Simulation summary

compound; symmetry; system; lab value; theory; remark; result
NiS; #225; -; -; GGA-PBEsol; -; "electronic DOS g(EF) 0.649 states/eV per atom; mean Fermi speed 6.967 10⁵ m/s"
TaMoS2Se2; P3m1; neutral Ta vacancy, 24-atom cell, from the pure elements; -; PBE+D3(BJ); -; E_f 4.38 eV
C54 TiGe2; Fddd; (001) surface, 6.6 Å film; -; GGA-PBEsol; -; work function φ 4.10 eV
Hf6S10TeSe; -; sheet; -; GGA-PBE; -; calculated Eg 0.68 eV
AlAs; -; (10-10) film, about 14 Å thick, with N for the outermost As; -; HSE06@PBE; -; calculated Eg^dir 1.705 eV
Ti2CO2; I-4m2; (100) surface, 9.8 Å film; -; GLLB-SC; -; calculated Eg 0.79 eV
HfMo2TiO8; Pmmm; -; -; GGA-PBE; -; volume 11.8 Å^3/atom
β-Si3N4; P63/m; (0001) surface, 5.8 Å film; Si3N4 (phase not stated): mean surface energy 1.8 J/m² (powder, clean, not oxidised); r2SCAN+D4; -; surface energy σ 3.11 J m-2
MoPb2; P6222; (0001) surface, 10.1 Å film; -; GGA-PBE; -; work function φ 4.16 eV
Ga3B2As5; Cm; neutral B-on-As antisite (site 4 of 5), 30-atom cell; -; DFT-LDA; -; "calculated max. energy gap near EF 0.328 eV; calculated HOMO-LUMO gap 0.000 eV"
HgCd2S2Se; #156; (11-20)-oriented surface, 4.3 Å thin film; -; RPBE; doubtful: it includes the strain energy of another functional's geometry; surface energy σ 0.20 J m-2
ordered SnS1.25Se0.75; #8; -; -; GGA-PBEsol; -; "cell parameter a 12.76 Å; lattice parameter b 7.550 Å; lattice parameter c 7.372 Å; ρ 4.955 g/cm^3; mean nearest-neighbour distance 2.608 Å; angle between the a and c axes of the conventional cell 124.6 °"
corundum V2O3; -; -; ordered moment 1.2 μB (for V); GGA-PBE; -; maximum spin magnetic moment on a single atom 1.236 μ_B
SnSb2Te4; #166; two-dimensional (2D) nanosheet, thickness of 2 layers; -; DFT-LDA; -; valence band maximum below the vacuum level 4.96 eV
K; -; (0001) slab, approximately 8 Å thick, with Cs on the outermost K sites; -; r2SCAN+D3(BJ); -; D(E) averaged from about 0.2 eV below to about 0.2 eV above EF 1.226 states/eV per atom
MoTe4Br; -; neutral Mo vacancy in a sheet, 36-atom host supercell; -; HSE06@PBE; -; conduction band minimum below the vacuum level 3.92 eV
ilmenite-type TiNiO3; -; Fe at the Ni position, 12.5% Fe substitution; -; r²SCAN; not the ground state; "calculated max. energy gap near EF 1.563 eV; calculated HOMO-LUMO gap 0.366 eV"
Ta2O5; #65; (010)-oriented surface, 6.5 Å thin film; -; PW91; doubtful: it includes the strain energy of another functional's geometry; surface energy σ 0.59 J m-2
PdTiSi2; #31; (100)-oriented surface, 7.8 Å thin film; -; r²SCAN; -; D(E) averaged from about 0.2 eV below to about 0.2 eV above EF 0.406 states/eV per atom
orthorhombic NiGe; -; (010)-oriented surface, 3.5 Å thin film; -; GGA-PBE; -; surface energy σ 1.17 J m-2
AlAgSSe; #160; Zn at the Al position, (0001) biaxial strain ε∥ = +3% (ordered-cell indexing), 7.69% Zn; -; GGA-PBE; -; calculated HOMO-LUMO gap 0.000 eV
ordered Cs1.5Rb2.5PbCl6; #155; -; -; PET-MAD-S 1.6+D3(BJ) (machine-learned potential); -; ΔEf -2.10 eV/atom
gray tin (Sn); -; neutral native Sn interstitial, 32-atom host supercell; -; r²SCAN; -; maximum displacement of a host atom from its unrelaxed position 1.793 Å
zinc-blende InSb; F-43m; Sn substituting for Sb, 1 in 16; -; DFT-LDA; doubtful: it includes the strain energy of another functional's geometry; substitutional energy 0.56 eV